DFT results

## Ca2Ag5Zn2 (P4/mmm), neutral Ag vacancy (next to 2 Zn), 36-atom cell, from the pure elements
N12 results
remark: doubtful: it includes the strain energy of another functional's geometry
defect formation enthalpy ΔHf: 0.67 eV

## V15Al (Pm-3m, no. 221), neutral vanadium monovacancy (v_V) (site 2 of 4), in the vanadium-rich limit, using a cell of 32 atoms
PBEsol results
defect formation enthalpy ΔHf: 2.33 eV

## InGa4Al3N8 (Cm), neutral Al-on-Ga antisite (site 4 of 4), 32-atom cell, from the pure elements
SevenNet-l3i5 (machine-learned potential) results
defect formation enthalpy ΔHf: -1.88 eV

## Rh3Ni (Pmmm, no. 47), neutral rhodium on the nickel site (RhNi), in the rhodium-rich limit, using a cell of 32 atoms
LDA results
remark: doubtful: it includes the strain energy of another functional's geometry
defect formation enthalpy ΔHf: 0.01 eV

## Zr6CoSn2 (P-62m, no. 189), neutral zirconium monovacancy (VZr) (13-fold site), 27-atom supercell, referenced to the pure elements
PET-OMat-S (machine-learned potential) results
defect formation enthalpy ΔHf: 2.15 eV

## Y5S6 (C2/m), neutral Y vacancy (site 2 of 3), 33-atom cell, S-rich
r²SCAN results
defect formation enthalpy ΔHf: -3.01 eV

## Sn2Si4CGe5 (R3, no. 146), neutral oxygen in an interstitial position (O_i), 24-atom supercell, referenced to the pure elements
MACE-MPA-0 (machine-learned potential) results
defect formation enthalpy ΔHf: -3.08 eV

## ScZn3InO6 (R3m), neutral Zn vacancy (site 3 of 3), 33-atom cell, from the pure elements
r2SCAN+rVV10 results
remark: doubtful: the cell, or its vacuum, may be too small for this result
defect formation enthalpy ΔHf: 5.53 eV

## ordered CdS0.75Se0.125Te0.125 (R3m, no. 160), neutral cadmium monovacancy (VCd) (site 5 of 8), 48-atom supercell, referenced to the pure elements
PBEsol results
defect formation enthalpy ΔHf: 3.86 eV

## MgLa2Cu3Zn4 (P-4m2, no. 115), neutral copper monovacancy (VCu) (8-fold site), 30-atom supercell, referenced to the pure elements
PBEsol results
defect formation enthalpy ΔHf: 0.88 eV

## ordered Mg0.5Zn0.5Ga2O4 (R3m, no. 160), neutral gallium on the magnesium site (GaMg), 56-atom supercell, referenced to the pure elements
LDA results
remark: doubtful: it includes the strain energy of another functional's geometry
defect formation enthalpy ΔHf: 2.99 eV

## Na3LuCl6 (R3, no. 146), neutral sodium monovacancy (VNa) (site 2 of 3), 30-atom supercell, referenced to the pure elements
r²SCAN results
defect formation enthalpy ΔHf: 5.53 eV

## Fe3Ir13 (Amm2), neutral Ir vacancy (site 2 of 7), 32-atom cell, Ir-rich
r²SCAN results
defect formation enthalpy ΔHf: 2.08 eV

## HfZr12Zn3 (P4/mmm), neutral Hf-on-Zr antisite (site 1 of 5), 32-atom cell, from the pure elements
r2SCAN+rVV10 results
defect formation enthalpy ΔHf: -0.02 eV

## YAgHfS4 (Imma), neutral Ag-on-Y antisite, 28-atom cell, from the pure elements
PBEsol results
defect formation enthalpy ΔHf: 6.44 eV

## Au2Ni3Sn2 (R-3m), neutral Au interstitial, 28-atom cell, from the pure elements
r2SCAN+rVV10 results
defect formation enthalpy ΔHf: 1.21 eV

## Zn7S6Se (Cm, no. 8), neutral interstitial sulfur (S_i), 28-atom supercell, referenced to the pure elements
PET-OMAD-S (machine-learned potential) results
defect formation enthalpy ΔHf: 2.11 eV

## ordered Ga0.125Al0.875As (Amm2, no. 38), neutral arsenic monovacancy (VAs) (site 3 of 5), 64-atom supercell, referenced to the pure elements
r²SCAN results
defect formation enthalpy ΔHf: 4.71 eV

## RhCo4Ga5 (P4/mmm, no. 123), neutral rhodium monovacancy (VRh), 40-atom supercell, referenced to the pure elements
SOGGA results
remark: doubtful: it includes the strain energy of another functional's geometry
defect formation enthalpy ΔHf: 1.59 eV

## Mg5Sc3 (Cmmm, no. 65), neutral scandium monovacancy (VSc) (14-fold site), in the magnesium-rich limit, using a cell of 32 atoms
PBEsol results
defect formation enthalpy ΔHf: 1.09 eV

## ordered Rb0.5K1.5AuP (Pm, no. 6), neutral phosphorus monovacancy (VP) (site 1 of 2), 32-atom supercell, referenced to the pure elements
PET-OMat-S (machine-learned potential) results
defect formation enthalpy ΔHf: 2.28 eV

## CaPdCuGa (R3m, no. 160), neutral palladium monovacancy (VPd), 32-atom supercell, referenced to the pure elements
PBEsol results
defect formation enthalpy ΔHf: 1.45 eV

## ScCuIn (P31m), neutral In-on-Sc antisite, 27-atom cell, from the pure elements
r²SCAN results
defect formation enthalpy ΔHf: 1.51 eV

## LaSAt (R-3m, no. 166), neutral interstitial lanthanum (La_i), 24-atom supercell, referenced to the pure elements
HSE06+D3(BJ) results
remark: doubtful: it includes the strain energy of another functional's geometry
defect formation enthalpy ΔHf: 0.97 eV